DFT results

With r²SCAN, we obtain for Ga on Zn's site next to N on O's site in InGaZnO4 in P2/m (with its cations ordered, in its lowest form at each charge) (remark: not checked against measurements) a relaxation volume in charge state +1 with the Fermi level at the valence band maximum of 2.7 Å^3 and a V_rel (q = +1, E_F = CBM) of 5.8 Å^3.
Calculations on an In atom (bonded to 5 O; 3.80 Å from the defect) at an O vacancy holding one H (charge -1; as H on metal; the missing O was bonded to 2 In and 2 Zn; nearest metals Zn at 1.9 Å, In at 2.1 Å, In at 2.1 Å, Zn at 2.5 Å and In at 3.2 Å) in In-Ga-Zn oxide (amorphous, 5:1:6 metal atomic ratio) with LAK on r2SCAN geometries (remark: such values missed their lab check, which had only other elements; a learned potential made the glass; it may ionize in a larger cell; metals trap two of the electrons, and in HSE06 such forms are almost never as stable as charge +1) yield a C_Q (e²qQ/h) of ¹¹⁵In of -300 MHz.
Calculations on B19 AuCd (monocrystalline, zero surface specularity, mean over crystallographic orientations) with r2SCAN + a Boltzmann size-effect model (remark: not checked against measurements; its bulk resistivity comes from a calculation that missed its lab check) yield a ρ(295 K) of a square wire, w = h = 5 nm of 25.8 μΩ-cm, a ρ(295 K) of a square wire, w = h = 10 nm of 16.7 μΩ-cm, a ρ(295 K) of a square wire, w = h = 20 nm of 12.0 μΩ-cm and a ρ(295 K) of a square wire, w = h = 50 nm of 9.33 μΩ-cm.
Calculations on gaseous MoCl3Br2⁺ (singlet, cation of: dibromotrichloromolybdenum) with ωB97M-V//ωB97X-D3(BJ) (remark: a ground state's spin is unsure) yield an electronic energy of the triplet state with respect to the singlet state of 0.14 eV.
With r2SCAN+rVV10//rev-vdW-DF2, we obtain for Ru(tmm)(CO)2 adsorbed on Ru(10-11) (tmm: trimethylenemethane) (remark: the same calculation in rev-vdW-DF2 missed its lab check) a ΔE_form (ref. Ru(s), CH₄(g), H₂O(g), H₂(g)) of 5.02 eV.
Calculations on the reaction Al(CH3CH(CH2)CH3)3Cl* → Al(CH3CH(CH2)CH3)2Cl* + CH3CH(CH2)CH3* on Al-terminated Al3Ti(110) with rev-vdW-DF2 (remark: this method puts whole depositions too far uphill) yield a ΔE_rxn (species adsorbed separately) of -0.37 eV.
Calculations on Nᵢ in α-quartz SiO₂ (charge 0, spin 1/2, about C1 symmetry, nucleus: Si with 4 O at 1.61 Å, 3.73 Å from the atom with the most spin) with PBEsol on HSE06 geometries (remark: the isotropic part lacks core polarization) yield an A_iso(²⁹Si) of -1.32 MHz and an anisotropic part b of the silicon-29 hyperfine interaction (where A∥ = a + 2b) of -0.27 MHz.
Calculations on the dissociation of Co(SiCl₃)(CO)₃⁺ into Co(SiCl₃)(CO)₂ and CO⁺ in the gas phase with ωB97M-V//ωB97X-D3(BJ) (remark: not checked against measurements; the double hybrid and the other functionals disagree; a ground state's spin is unsure) yield a dissociation energy (T = 0 K) of 7.98 eV.
With PBEsol, we obtain for ZrO₂ (polar orthorhombic, Pca2_1) with Y on 6.25% of cation sites and O-site vacancies of which 1.56% of O sites are compensating and 1.56% uncompensated (fully relaxed, single Zr₃₀Y₂O₆₂ SQS) (remark: not checked against measurements) an orientationally averaged static dielectric constant, clamped cell of 27.4, a direction-averaged optical permittivity of 5.68, a static dielectric constant for E ∥ a (long axis), clamped cell of 22.6, an ε_22(0), electronic plus ionic, at fixed strain of 28.6 and a static dielectric constant along the polar c axis at fixed strain of 30.8.
Calculations on Rh(C₂H₅)(CO)₂* on Rh(111) with optB88-vdW//rev-vdW-DF2 (remark: the same calculation in rev-vdW-DF2 missed its lab check) yield a ΔE_form (ref. Rh(s), CH₄(g), H₂O(g), H₂(g)) of 3.21 eV.
With harmonic transition-state theory on rev-vdW-DF2, we obtain for the loss of one H atom from adsorbed CH₃CHCH₂ to the Cu(111) surface, leaving CH₃CCH₂* and H* (remark: this method missed its lab check on barriers) a decadic logarithm of the forward rate coefficient in s⁻¹ at 200 °C of -0.3, a decadic logarithm of the forward rate coefficient in s⁻¹ at 300 °C of 2.0, a decadic logarithm of the forward rate coefficient in s⁻¹ at 400 °C of 3.7, a log10 of the reverse rate constant in s⁻¹ at 300 °C, per site at unit coverages of 8.4 and a log10 of the reactive sticking probability at 300 °C of -10.8.
With RPBE//rev-vdW-DF2, we obtain for the reaction Ta(N(CH3)2)5(g) + 3 Al(CH3)3(g) → Al3Ta(s) + 5 CH3NCH2(g) + 2 C2H6(g) + 5 CH4(g) (remark: this method missed its lab check, putting depositions too far uphill) a reaction energy (electronic) of -0.75 eV, a thermodynamic driving force as ΔG of reaction at 200 °C, each gas at 1 bar of -5.69 eV, a thermodynamic driving force as ΔG of reaction at 300 °C, each gas at 1 bar of -6.65 eV and a thermodynamic driving force as ΔG of reaction at 400 °C, each gas at 1 bar of -7.60 eV.
With HSE06 on r2SCAN+rVV10 geometries, we obtain for (Mg, Si) co-doped layered hexagonal GaN with 4.17% Mg and 4.17% Si on the cation sites, layers held flat (fully relaxed, single Ga₄₄Mg₂Si₂N₄₈ SQS) (remark: this method missed its lab check) a computed E_gap (counting any defect levels) of 2.77 eV.
With r2SCAN on r2SCAN+rVV10 geometries, we obtain for a Pca2_1 Hf₀.₅Zr₀.₅O₂ (001) slab in vacuum (6 cation layers) (polar axis c, Hf and Zr in alternate planes, with 2 × (OH⁻ added on the positive face and H⁺ added on the negative face) per 26 Å² cell, faces named by its polarization as cut) (remark: not checked against measurements; the film left that phase as it relaxed, and what it became depends on the search; rough, as the bare film leaves this phase) an energy of reaction of the pristine film with H₂O, per charge pair formed on its faces (negative if exothermic) of -2.202 eV.
Calculations on zb-AlN:Lu with Lu on 8.33% of cation sites (fully relaxed, single Al₄₄Lu₄N₄₈ SQS) with r2SCAN+rVV10 (remark: not checked against measurements) yield an energy relative to the wurtzite phase of 59.3 meV per formula unit.
With PBEsol + Boltzmann transport, we obtain for I4/mmm Pt2Si(112) with one adsorbed O atom per cell (surface cell area 137 Å²) (remark: the same calculation in r2SCAN missed its lab check on pure metals) a 1 − p, with p the Fuchs specularity parameter (0 for specular reflection) of 0.799, a surface-scattering contribution to the resistivity–thickness product per surface, thick-film limit, averaged over current directions of 24.11 μΩ cm nm, a (ρ − ρ_bulk)·d per surface of a thick film, current parallel to [111̄] of 19.60 μΩ cm nm, a (ρ − ρ_bulk)·d per surface of a thick film, current parallel to [11̄0] of 28.61 μΩ cm nm, a diffuse scattering cross section per defect of 2.5 Å² and a resistivity-thickness product increment from surface defects, per unit areal density (1 nm⁻²), referenced to the clean surface of 0.77 μΩ cm nm.